H substituting for O in UO2 (Fm-3m) (1 in 16) was studied in hybrid DFT (HSE06), where its total spin moment ms of the cell equals 17 μ_B and its largest atomic spin magnetic moment equals 1.803 μ_B.
Within hybrid DFT (HSE06), the (100) La2Pd2In surface (P4/mbm) (7.8 Å film) is found to have a computed band gap of 0.00 eV.